Simulation summary

According to ωB97M-V//ωB97X-D3(BJ), the gas-phase ion-pair formation e⁻ + GeCl3(NMe2) → GeCl3⁻ + NMe2⁺ (rearranged) + e⁻ (remark: not checked against measurements) has a thermochemical threshold energy at 0 K of 4.93 eV.

At the ωB97M-V//ωB97X-D3(BJ) level, the electron-induced heterolytic cleavage PCl2(NiPr2) → PCl(NiPr2)⁺ + Cl⁻ in the gas phase (remark: not checked against measurements) shows a thermochemical threshold energy at 0 K of 6.29 eV.

At the PBE0-D3(BJ)//ωB97X-D3(BJ) level, the gas-phase ion-pair formation e⁻ + Co(MeCp)(C4H6) → Co(MeCp)⁻ + 1,3-C4H6⁺ + e⁻ (ligand: butadiene) (remark: not checked against measurements; the double hybrid and the other functionals disagree) shows a thermochemical threshold energy at 0 K of 10.34 eV.

At the ωB97M-V//ωB97X-D3(BJ) level, the gas-phase DI process e⁻ + Mn(SiH3)(CO)4 → 2e⁻ + Mn(SiH3)(CO)3⁺ + CO (remark: not checked against measurements; far from the other functionals; a ground state's spin is unsure) shows a thermochemical threshold energy at 0 K of 8.27 eV.

At the PBE0-D3(BJ)//ωB97X-D3(BJ) level, the gas-phase dissociative ionization e⁻ + RuH(iPr-amd)(CO)2 → Ru(iPr-amd)(CO)2⁺ + H + 2 e⁻ (iPr-amd: N,N'-diisopropylacetamidinato) (remark: not checked against measurements; a ground state's spin is unsure) shows a thermochemical threshold energy at 0 K of 9.65 eV.

According to B2GP-PLYP-D3(BJ)//ωB97X-D3(BJ), the gas-phase dissociative electron attachment e⁻ + CoCp(CO)(OH2) → Co(CO)(OH2) + Cp⁻ (remark: not checked against measurements; a ground state's spin is unsure; spin-contaminated; an electronic state is unsure) has a thermochemical threshold energy at 0 K of 1.25 eV.

According to PBE0-D3(BJ)//ωB97X-D3(BJ), the gas-phase dissociative electron attachment e⁻ + Ga(NH2)(NHtBu)2 → Ga(NH2)(NHtBu) + NHtBu⁻ (remark: not checked against measurements) has a thermochemical threshold energy at 0 K of 2.79 eV.

At the r²SCAN-D4//ωB97X-D3(BJ) level, the gas-phase dissociative electron attachment e⁻ + PdF(hfac) → Pd(hfac) + F⁻ (hfac: hexafluoroacetylacetonato) (remark: not checked against measurements) shows a thermochemical threshold energy at 0 K of 0.24 eV.

At the r²SCAN-D4//ωB97X-D3(BJ) level, the gas-phase dissociative ionization e⁻ + P(NMe2)2 → P(NMe2) + NMe2⁺ (rearranged) + 2 e⁻ (remark: not checked against measurements) shows a thermochemical threshold energy at 0 K of 8.62 eV.

According to CCSD(T)//ωB97X-D3(BJ), the gas-phase dissociative ionization e⁻ + AlMe(acac) → Al(acac)⁺ + CH3 + 2 e⁻ (acac: acetylacetonato) (remark: not checked against measurements) has a thermochemical threshold energy at 0 K of 8.71 eV.

At the B2GP-PLYP-D3(BJ)//ωB97X-D3(BJ) level, the gas-phase ion-pair formation e⁻ + SiBr(NMe2)2 → SiBr(NMe2)⁻ + NMe2⁺ (rearranged) + e⁻ (remark: not checked against measurements) shows a thermochemical threshold energy at 0 K of 7.34 eV.

According to B2GP-PLYP-D3(BJ)//ωB97X-D3(BJ), the polar dissociation channel e⁻ + YCl3(THF)(g) → YCl2(THF)⁺(g) + Cl⁻(g) + e⁻ (thf: tetrahydrofuran) (remark: not checked against measurements) has a thermochemical threshold energy at 0 K of 7.42 eV.